gallium nitride, interstitial Fe, charge +2, spin 2, about Cs symmetry, nucleus: Ga with 4 N at 1.93 to 1.98 Å, 4.06 Å from the atom with the most spin, mean of 2 alike by HSE06 (remark: the isotropic part lacks core polarization) → gallium-69 hyperfine parameter along the principal axis of weakest coupling 19.0 MHz, intermediate-magnitude principal value of the ⁶⁹Ga hyperfine tensor 19.1 MHz, gallium-69 hyperfine parameter along the principal axis of strongest coupling 23.9 MHz